DFT results

formula  system  functional  remark  absolute electrostatic potential energy difference between the vacuum regions on either side of the slab [eV]
freestanding Hf$_{0.5}$Zr$_{0.5}$O$_{2}$ membrane with (100) faces and 6 cation layers, derived from the antipolar orthorhombic Pbca polymorph  indexed on a 10.0 × 5.2 × 5.1 Å cell, Hf and Zr in alternate planes, with 1 HF taken up on each face per 27 Å² cell  HSE06 on r²SCAN+rVV10 geometries  not checked against measurements; sensitive to the arrangement of H  0.02